Simulation summary

* ZnZr2N (space group Cmcm): SG4 mean density of states in a window of roughly ±0.4 eV centred on EF 0.460 states/eV per atom
* YScAu2Cd2 (space group P4mm), 4 + 4 superlattice: r2SCAN mean density of states in a window of roughly ±0.4 eV centred on EF 0.474 states/eV per atom
* Al2Co2Sc (space group I4/mmm): HSE06 mean density of states in a window of roughly ±0.4 eV centred on EF 0.383 states/eV per atom
* AlPd (space group Pnma): HSEsol+SOC mean density of states in a window of roughly ±0.4 eV centred on EF 0.214 states/eV per atom